Calculated properties

Q: What does GGA-PBEsol give for Cu4AlGaS6 in Cm (+2.4% biaxial strain in the (001) plane)?
A: The density of states within about 0.4 eV of the Fermi level is 0.509 states/eV per atom, the energy relative to the unstrained cell is 9.792 meV/atom and the mean in-plane stress, positive in tension is 3.656 GPa.